Calculated properties

formula & symmetry & case & method & WF [eV] \\
\hline
Ti$_{4}$MoRe$_{5}$(111) & P4/mmm & - & DFT-r2SCAN & 4.52 \\
Ta$_{4}$C$_{2}$N(10$\bar{1}$7) & R$\bar{3}$m & - & DFT-r2SCAN & 3.67 \\
Ti2NbZn & Fm-3m & (110) surface & r2SCAN+rVV10 & 4.32 \\
Sc5SbTe4 & I4/m & (110) surface & r2SCAN+rVV10 & 3.23 \\
ZrTi$_{2}$C(130) & Cmmm & - & DFT-r2SCAN & 4.19 \\
Pt4Au5 & I4/mmm & (211) surface & r2SCAN+rVV10 & 5.33 \\
Ga$_{3}$Se(0001) & R$\bar{3}$m & - & r2SCAN+rVV10 & 4.72 \\
Zr2NiGe2 & C2/m & (001) surface, no spin & DFT-r2SCAN & 4.59 \\
FeCo3Al2 & P-3m1 & (0001) surface & r2SCAN+rVV10 & 4.29 \\
Heusler Ni$_{2}$NbGa(111) & - & treated as non-magnetic & DFT-r2SCAN & 4.84 \\
NbW$_{2}$Mo$_{8}$(11$\bar{2}$) & C2/m & - & DFT-r2SCAN & 3.81 \\
YMg$_{2}$Pd$_{5}$(116) & I4/mmm & - & DFT-r2SCAN & 3.96 \\
ZrW$_{4}$O$_{12}$(21$\bar{1}$) & P2$_{1}$/c & - & r2SCAN+rVV10 & 4.85 \\
Ba6SnO2 & C2/m & (11-1) surface & r2SCAN+rVV10 & 2.36 \\
SrIrIn$_{4}$(101) & Pmma & - & DFT-r2SCAN & 3.54 \\
Sc2ZrCo9 & R-3m & (01-18) surface & DFT-r2SCAN & 4.07 \\